{"compound": "ScSb(100) (Fm-3m)/AgAlSe2(110) (I-42d) junction", "method": "r2SCAN+rVV10", "shortest interatomic distance across the interface [Å]": 2.61, "interface dipole Δ [eV]": -0.474}
{"compound": "Zr5Al3C(10-10) (P6_3/mcm)/HoTe(100) (Fm-3m) junction", "method": "r2SCAN+rVV10", "work of separation W_sep [J/m^2]": 1.33, "shortest interatomic distance across the interface [Å]": 2.82, "Φ(Zr5Al3C) − Φ(HoTe) [eV]": 1.35}
{"compound": "Na3AgO2(001) (Ibam)/BaSrTi2O6(110) (I4mm) [perovskite (100)] junction", "method": "r2SCAN+rVV10", "work of separation W_sep [J/m^2]": 1.93, "shortest interatomic distance across the interface [Å]": 2.01, "interface dipole Δ [eV]": -4.28}
{"compound": "TiB(001) (Pnma)/Y2C(0001) (R-3m) junction", "method": "r2SCAN+rVV10", "work of separation W_sep [J/m^2]": 2.97, "shortest interatomic distance across the interface [Å]": 2.49, "Φ(TiB) − Φ(Y2C) [eV]": -0.134}
{"compound": "LaSe(100) (Fm-3m)/NiF2(100) (P4_2/mnm) junction", "method": "r2SCAN+rVV10", "remark": "this method failed a lab check: work of separation", "work of separation W_sep [J/m^2]": 1.21}
{"compound": "I-42d CuBSe2(101) on P42/nmc ZrO2(100)", "method": "r2SCAN+rVV10", "work of separation W_sep [J/m^2]": 0.808, "shortest interatomic distance across the interface [Å]": 1.94, "interface dipole Δ [eV]": 1.04}
{"compound": "CuInS2(110) (I-42d) with a Cu2SiSe3(010) (Cc) overlayer", "method": "r2SCAN+rVV10 with HSE06 band edges", "valence band offset of Cu2SiSe3 with respect to CuInS2 [eV]": 0.624, "conduction band offset of Cu2SiSe3 with respect to CuInS2 [eV]": 0.848}
{"compound": "In0.5Ga0.5As0.5P0.5/Al0.5In0.5As interface, (001) orientation, at the in-plane lattice constant of InP", "method": "HSE06 with spin–orbit coupling", "conduction band offset of Al0.5In0.5As with respect to In0.5Ga0.5As0.5P0.5 [eV]": 0.259, "valence band offset of In0.5Ga0.5As0.5P0.5 with respect to Al0.5In0.5As [eV]": 0.158, "theoretical energy gap of In0.5Ga0.5As0.5P0.5 [eV]": 1.01, "theoretical energy gap of Al0.5In0.5As [eV]": 1.43}